Calculated properties

| crystal | space group | case | theory | result |
|---|---|---|---|---|
| ordered YP$_{0.75}$Sb$_{0.25}$ | Cmmm | - | DFT (r2SCAN) | lowest zone-center optical phonon frequency (negative if imaginary) 96.48 1/cm |
| InAsO$_2$ | R$\bar{3}$m | - | SevenNet-l3i5 (machine-learned potential) | lowest zone-center optical phonon frequency (negative if imaginary) -165.9 1/cm |
| Al$_2$BN$_2$P | Imm2 | - | DFT (r2SCAN) | lowest zone-center optical phonon frequency (negative if imaginary) 263.5 1/cm; directionally averaged lattice thermal conductivity κ$_L$ at 300 K 118.4 W/m-K; average lattice thermal conductivity of the isotopically pure crystal at 300 K 120.0 W/m-K |
| Sc2Co2Al | Immm | - | DFT-PBEsol | lowest zone-center optical phonon frequency (negative if imaginary) 143.2 1/cm |
| Pt$_2$YCa | P4/mmm | under uniaxial strain of +1.5% in the [001] direction | DFT (r2SCAN) | lowest zone-center optical phonon frequency (negative if imaginary) 70.17 1/cm |
| Zn$_2$HgPbS$_4$ | R3m | - | MACE-MPA-0 (machine-learned potential) | lowest zone-center optical phonon frequency (negative if imaginary) 15.11 1/cm |
| chalcopyrite AlAgTe$_2$ | - | at 4 GPa | DFT (r2SCAN) | lowest zone-center optical phonon frequency (negative if imaginary) 20.74 1/cm; directionally averaged lattice thermal conductivity κ$_L$ at 300 K 1.233 W/m-K; κ$_L$ (⊥ c, 300 K) 1.276 W/m-K; lattice contribution to the c-axis thermal conductivity at 300 K 1.147 W/m-K; average lattice thermal conductivity of the isotopically pure crystal at 300 K 1.239 W/m-K |
| Sc$_6$Zn$_2$O | Fm$\bar{3}$m | fixed Mg$_2$Sc$_6$O cell | HSEsol | lowest zone-center optical phonon frequency (negative if imaginary) -59.71 1/cm |